Simulation summary

Zr7TaC4N4 in Pm, No. 6
functional: BEEF-vdW
formation energy: -1.14 eV per atom

Sr2MgAu4Ge3 in P-4m2, Ni substituting for Au (site 1 of 3), 1 in 16
functional: r2SCAN meta-GGA
density of states within about 0.4 eV of the Fermi level: 0.399 states/eV per atom

Fe2Co3, (0001) film, about 10 Å thick ({111} on the underlying cubic axes), with Ni for the outermost Fe
functional: PBEsol+SOC
net magnetic moment: 1.28 μB per atom

Sr2In3GaS8 in P222, No. 16
functional: DD-r2SCANH
median energy of the optical transitions: 7.606 eV

BeCd3Te4(100) surface in I-42m, No. 121, 15.7 Å film
functional: HSEsol
ionization potential: 5.96 eV

CaMg3Zn(010) surface in P21/m, No. 11, 4.3 Å film
functional: HSE06 hybrid DFT
calculated band gap: 0.00 eV

stannite-type Cu2ZnGeTe4, Ta_Zn center, 1 in 4
functional: MACE-MPA-0 (machine-learned potential)
substitution energy: 1.73 eV

MnZn2N3(100) surface in Cmc21, No. 36, 9.4 Å film
functional: r2SCAN meta-GGA
remark: not the ground state
ionization potential: 4.58 eV

Ba3HfZrO7 in Cmcm
functional: GGA-PBEsol
remark: doubtful
hole mass (harmonic mean over directions): 1.426 m_e

Zr2Ni2Sn(100) surface in P42/mnm, No. 136, 7.0 Å film
functional: HSE06 hybrid DFT
remark: doubtful: it includes the strain energy of another functional's geometry
surface energy: 2.00 J/m²

Ti3W5 in C2/m, No. 12, neutral W_Ti center (next to 8 Ti and 6 W), 24-atom cell, W-rich
functional: HSE06 hybrid DFT
remark: doubtful: it includes the strain energy of another functional's geometry
formation energy: -0.20 eV

Ba2CuO2F in R-3m, Mg substituting for Cu, 1 in 7
functional: BEEF-vdW
net spin moment of the cell: 0.998 μB
largest spin moment on one atom: 0.046 μB

VPt2Pd6 in Fmmm, (100) surface, 5.8 Å film
functional: HSE06 hybrid DFT
calculated band gap: 0.00 eV

BaCd2 in Imma, (110) surface, 11.0 Å film
functional: GGA-PBEsol
work function: 2.97 eV

FeCoSn4 in I422, No. 97, neutral Sn_Fe center, 24-atom cell
functional: vdW-DF-cx
remark: doubtful
net spin moment of the cell: 4.891 μB

Fe2MnGeN in I4/mcm, No. 140
functional: r2SCAN meta-GGA
remark: not the ground state; doubtful
elastic constant C44: 4.88 GPa
Poisson's ratio (Hill average): 0.417
longitudinal speed of sound in a polycrystal: 5.158 km/s
transverse speed of sound in a polycrystal: 1.944 km/s
elastic Debye temperature: 288.9 K

La2PdAl6(10-10) surface in P-3m1, No. 164, 10.5 Å film
functional: r2SCAN+SOC
work function: 3.01 eV

Cd2Hg2Zn4SeS7 in Pm, No. 6
functional: ωB97X
remark: doubtful: it includes the strain energy of another functional's geometry
energy of mixing from CdHgZn2S4 and CdHgZn2Se4 in the R3m structure: -0.520 meV/atom

SnTiO3 in P-1, No. 2, Bi_Sn center, 1 in 6
functional: r2SCAN+rVV10
substitution energy: 1.73 eV

KCr5S8 in C2/m, neutral S vacancy (site 2 of 4), 28-atom cell
functional: HISS
remark: not the ground state
calculated gap between filled and empty levels: 0.319 eV
net spin moment of the cell: 32 μB
largest spin moment on one atom: 3.385 μB

Ca2MgCu3As4 in P-4m2, No. 115, Ni_Cu center (4-fold site), 1 in 12
functional: GGA-PBEsol
density of states within about 0.4 eV of the Fermi level: 0.201 states/eV per atom

InSbSe in Pm, No. 6, sheet, 2 layers
functional: HSE06+D3
cleavage energy: 0.21 J/m²

NbRh5, (100) film, about 8 Å thick, with Mo for the outermost Nb
functional: rMS-RPBEl
density of states within about 0.2 eV of the Fermi level: 1.267 states/eV per atom

ThIrSi3(100) surface in I4mm, No. 107, 4.2 Å film
functional: HSEsol
remark: doubtful: it includes the strain energy of another functional's geometry
surface energy: 1.69 J/m²

indium niobate (InNbO4) in P2/c, No. 13
functional: GGA-PBEsol
mean electronic relative permittivity: 5.295
long-wavelength refractive index (mean over directions): 2.301

InBN2 in I-42d, No. 122
functional: HSEsol
remark: doubtful
hole mass (harmonic mean over directions): 0.520 m_e

Nb2W3Mo6(100) surface in C2/m, No. 12, 14.2 Å film
functional: PET-OMAD-S (machine-learned potential)
surface energy: 3.22 J/m²

Ti2Co2Pd(100) surface in P4/mbm, No. 127, 10.1 Å film
functional: GGA-PBEsol
surface energy: 2.39 J/m²

ordered MoAs0.5P0.5 in Pmc21, No. 26
functional: optPBE-vdW
formation energy: -0.33 eV per atom

GeSi13 in Cm, No. 8, Ga_Si center (site 7 of 7), 1 in 65
functional: GGA-PBEsol
remark: doubtful
substitution energy: 0.41 eV

ordered AlP0.8Sb0.2 in I-4, No. 82, Sn_P center, 1 in 16
functional: DFT-LDA
net spin moment of the cell: 0.950 μB
largest spin moment on one atom: 0.310 μB

Pt4NiAl4Co in Amm2
functional: GGA-PBEsol
volume: 13.4 Å³ per atom